We ran r²SCAN+U on Ba₂CrO₄ (P2₁/m, #11) and found that its conduction-band effective mass is 4.30 m₀.

We ran r²SCAN on RaSnO₃ (Pm3̄m, #221) and found that its conduction-band effective mass is 0.17 m₀.

We ran r²SCAN on Ho₃Cu₃Sb₄ (I4̄3d, #220) and found that its conduction-band effective mass is 0.27 m₀.

When C10H8N2O4 (C2/c) is calculated with r²SCAN+rVV10, the conduction-band effective mass is 15.00 m₀.

We ran r²SCAN+rVV10 on Rb₂AgH₃ (Fmmm, #69) and found that its conduction-band effective mass is 0.44 m₀.

We ran r²SCAN+rVV10 on ordered CdTe₀.₅S₀.₅ (R3m, #160) and found that its conduction-band effective mass is 0.13 m₀.

We ran r²SCAN+rVV10 on Ca3SnI8 (R-3m) and found that its conduction-band effective mass is 0.44 m₀.

When CdMn2Br6 (C2/m) is calculated with r²SCAN+U+rVV10, the conduction-band effective mass is 0.42 m₀.

We ran r²SCAN+rVV10 on C₁₆H₁₁BrN₂O₃ (P1̄, #2) and found that its conduction-band effective mass is 18.00 m₀.

When Ba₂GeO₄ (barium orthogermanate) (Pna2₁, #33) is calculated with r²SCAN, the conduction-band effective mass is 0.44 m₀.

We ran r²SCAN+rVV10 on SrInP (P3m1) and found that its conduction-band effective mass is 0.42 m₀.

We ran r²SCAN+rVV10 on C₁₆H₁₇ClO (P1̄, #2) and found that its conduction-band effective mass is 6.40 m₀.